Computed values

## Zn15Ni2Y2 [R-3m, No. 166]
DFT-r2SCAN results
interband contribution to ε_2 at 0.5 eV: 120
interband contribution to ε_2 at 0.75 eV: 72
interband contribution to ε_2 at 1 eV: 42
interband contribution to ε_2 at 1.25 eV: 30
interband contribution to ε_2 at 1.5 eV: 24
interband contribution to ε_2 at 2 eV: 18

## Sn2Pt2NbLa [Pmn21, No. 31]
DFT-r2SCAN results
electron effective mass: 0.99 m_e